Crystal; Space group; System; Functional; Result
tetragonal EuIr4In2Si4; I-42m, tetragonal; -; PBE+U; largest atomic spin magnetic moment 6.700 μ_B
hexagonal Ni6Ge2P; P-62m, hexagonal; at 2 GPa; PBEsol; V/N 11 Å³/atom